DFT results

rhombohedral CsGeF₃ in #160 | DFT-r2SCAN | mass density 4.09 g/cm³ | energy above the convex hull of competing phases 98 meV/atom | cohesive energy per atom 4.06 eV/atom
monoclinic SnI₂·3H₂O in #5 | rev-vdW-DF2 | mass density 3.12 g/cm³
tetragonal BaAcSb in #139 | r²SCAN+rVV10 | mass density 6.61 g/cm³ | cohesive energy per atom 3.97 eV/atom | N(EF) 0.817 per eV per atom
Na2ZnSiTe4 in I-4 | r²SCAN+rVV10 | mass density 4.23 g/cm³ | energy above the convex hull of competing phases 44 meV/atom | cohesive energy per atom 2.94 eV/atom
CsTeO3 in Fm-3m | DFT-r2SCAN | mass density 6.83 g/cm³ | energy above the convex hull of competing phases 298 meV/atom | cohesive energy per atom 3.42 eV/atom
rhombohedral BaTiO₃ in #160 | DFT-r2SCAN | mass density 5.94 g/cm³ | cohesive energy per atom 6.46 eV/atom; vs measured: BaTiO3 (P4mm): density 6.017 g/cm³ (theoretical (fully dense) density)
monoclinic TlLu(SO₄)₂ in #12 | r²SCAN+rVV10 | mass density 4.99 g/cm³ | energy above the convex hull of competing phases 26 meV/atom | cohesive energy per atom 5.05 eV/atom
tetragonal SbBO₄ in #141 | DFT-r2SCAN | mass density 6.06 g/cm³ | energy above the convex hull of competing phases 91 meV/atom | cohesive energy per atom 5.14 eV/atom
tetragonal LaZn₃Al in #119 | DFT-r2SCAN | mass density 6.13 g/cm³ | cohesive energy per atom 2.82 eV/atom | N(EF) 0.458 per eV per atom
ThIr3Al2 in P6/mmm | DFT-PBE | mass density 13.62 g/cm³ | energy above the convex hull of competing phases 61 meV/atom | cohesive energy per atom 6.75 eV/atom | N(EF) 0.39 per eV per atom
monoclinic SbNTeO₇ in #5 | DFT-r2SCAN | mass density 4.31 g/cm³ | energy above the convex hull of competing phases 70 meV/atom | cohesive energy per atom 3.79 eV/atom
monoclinic WMo₂S₆ in #8 | r²SCAN+D4 | mass density 5.77 g/cm³ | energy above the convex hull of competing phases -2 meV/atom
3R-YCuO₂ | DFT-r2SCAN | mass density 5.00 g/cm³ | energy above the convex hull of competing phases 18 meV/atom | cohesive energy per atom 6.02 eV/atom
monoclinic Bi(OH)S in #4 | r²SCAN+D4 | mass density 6.78 g/cm³ | energy above the convex hull of competing phases 35 meV/atom
Cd5Si5Sb2As8 in I-4 | DFT-r2SCAN | mass density 5.11 g/cm³ | energy above the convex hull of competing phases 25 meV/atom | cohesive energy per atom 2.99 eV/atom
rhombohedral CsIO₃ in #160 | DFT-r2SCAN | mass density 4.96 g/cm³ | energy above the convex hull of competing phases -102 meV/atom | cohesive energy per atom 3.11 eV/atom; vs measured: CsIO3 (phase not stated): density 4.85 g/cm³ (298 K)
WO2F2 in Fmm2 | DFT-r2SCAN | mass density 6.45 g/cm³ | cohesive energy per atom 5.70 eV/atom
KAu2 in Fd-3m | DFT-r2SCAN | mass density 10.68 g/cm³ | energy above the convex hull of competing phases 8 meV/atom | cohesive energy per atom 2.89 eV/atom | N(EF) 0.28 per eV per atom
orthorhombic Rb₂(NO₂)Br in #38 | r²SCAN+rVV10 | mass density 3.58 g/cm³ | energy above the convex hull of competing phases 12 meV/atom | cohesive energy per atom 3.61 eV/atom
orthorhombic AgC₄N₃ in #46 | DFT-r2SCAN | mass density 2.57 g/cm³ | energy above the convex hull of competing phases 507 meV/atom | cohesive energy per atom 5.46 eV/atom
tetragonal TaNb₂Te₂ in #139 | r²SCAN+rVV10 | mass density 9.20 g/cm³ | energy above the convex hull of competing phases 20 meV/atom | cohesive energy per atom 5.77 eV/atom | N(EF) 0.46 per eV per atom
monoclinic Ca₃Mg₂P₈ in #12 | r²SCAN+rVV10 | mass density 2.62 g/cm³ | energy above the convex hull of competing phases 48 meV/atom | cohesive energy per atom 3.84 eV/atom
KI5O13 in C2 | DFT-PBEsol | mass density 4.80 g/cm³
rhombohedral Mn₂FeSbO₆ in #146 | r²SCAN+U | mass density 5.58 g/cm³ | energy above the convex hull of competing phases -22 meV/atom; vs measured: Mn2FeSbO6 (ilmenite type, R-3): density 5.63 g/cm³
KMg4As3 in P4/mmm | DFT-r2SCAN | mass density 2.94 g/cm³ | cohesive energy per atom 2.83 eV/atom
trigonal Rb₃V₃O₆(BO₃)₂ in #157 | DFT-r2SCAN | mass density 3.79 g/cm³ | cohesive energy per atom 5.59 eV/atom
monoclinic RbB₂F₇ in #5 | DFT-r2SCAN | mass density 2.50 g/cm³ | energy above the convex hull of competing phases 13 meV/atom | cohesive energy per atom 5.07 eV/atom
orthorhombic Ca₂AgAuSb₂ in #26 | DFT-r2SCAN | mass density 6.94 g/cm³ | energy above the convex hull of competing phases 8 meV/atom | cohesive energy per atom 3.45 eV/atom | N(EF) 0.01 per eV per atom
cubic MgRhSb in #216 | DFT (LDA) | mass density 7.20 g/cm³ | N(EF) 0.56 per eV per atom
RbGeCl3 in R3c | r²SCAN+rVV10 | mass density 2.97 g/cm³ | energy above the convex hull of competing phases 25 meV/atom | cohesive energy per atom 3.31 eV/atom
tetragonal Li₂Hg₃PbBi₄ in #123 | DFT-PBEsol | mass density 10.58 g/cm³ | N(EF) 0.35 per eV per atom
hexagonal SrNiO3 in P63/mmc | DFT-r2SCAN | mass density 5.44 g/cm³ | cohesive energy per atom 4.93 eV/atom